Within r²SCAN, CoPtSc2 (space group Fm-3m) is found to have a Sc magnetic moment of -0.14 μB, a Co magnetic moment of 1.58 μB and a Pt magnetic moment of 0.15 μB. NbMo2Te2Se4 (space group P3m1) was studied in r2SCAN+rVV10, where its Nb magnetic moment equals 0.36 μB. ordered Mg0.5Zn0.5Hf0.5Zr0.5 (space group P4mm) was studied in r²SCAN, where its Hf magnetic moment equals 0.04 μB and its Zr magnetic moment equals 0.05 μB. Within r²SCAN, EuAg5 (space group P6/mmm) is found to have a Eu magnetic moment of 6.90 μB. Fe3NbTa2 (space group P4/mmm) was studied in r²SCAN, where its Ta magnetic moment equals -0.34 μB and its Nb magnetic moment equals -0.35 μB. Within r²SCAN, Mo3Mn3N (space group Fd-3m) is found to have a Mo magnetic moment of -0.20 μB. Within r2SCAN+U, MnNiO4Zn (space group P4122) is found to have a Ni magnetic moment of -1.67 μB and a Mn magnetic moment of 2.62 μB. D8₈ Mn5Si3 was studied in r²SCAN, where its Si magnetic moment equals -0.17 μB. Fe2Ni (space group Cmcm) was studied in r²SCAN, where its Ni magnetic moment equals 0.90 μB. Ni4Pt7Rh (space group P-1) was studied in r²SCAN, where its Rh magnetic moment equals 0.68 μB. Co3PtSc4 (space group R-3m) was studied in r²SCAN, where its Pt magnetic moment equals 0.12 μB. Within r²SCAN, Zr6RhCu5 (space group Cmmm) is found to have a Rh magnetic moment of -0.09 μB.